compound  case  theory  remark  Si IAO charge (ground state) [e]
Si4O5N2 on Si(001)  Si atom (bonded to 3 Si at 2.34 to 2.42 Å; 3.5 Å from the defect's centre; 1.1 Å into the Si from the interface) at an O vacancy with added F (charge 0; spin moment 1 μB; 2.1 Å into the amorphous Si4O5N2 from the interface) in a stack  HSE06  one small model of the interface  -0.05
Si$_{3}$N$_{4}$ on polar-face GaN  Si atom (bonded to 3 N at 1.76 to 1.81 Å; 0.0 Å from the defect's centre; 1.0 Å into the amorphous Si3N4 from the interface at the N face (000-1) of GaN) at a Si dangling bond (backed by three N) (charge 0; spin moment 1 μB; 1.0 Å into the amorphous Si3N4 from the interface at the N face (000-1) of GaN) in a stack  HSE06  one small model of the interface  1.09
SiO$_{2}$ on (001) silicon  Si atom (bonded to 1 H at 1.60 Å and 3 Si at 2.33 to 2.36 Å; bonded to the added H; 2.6 Å into the Si from the interface) at P on Si's site with added H (charge +2; 2.7 Å into the Si from the interface) in a stack  HSE06  one small model of the interface  0.14
o-Hf$_{0.5}$Zr$_{0.5}$O$_{2}$(100)/a-SiO$_{2}$ heterostructure  Si atom (bonded to 4 O at 1.58 to 1.78 Å; 2.6 Å from the defect's centre; 4.9 Å into the amorphous SiO2 from the interface) at an O vacancy (charge +2; 3.0 Å into the amorphous SiO2 from the interface) in a stack  HSE06  one small model of the interface; the alloy is an ordered stand-in  1.85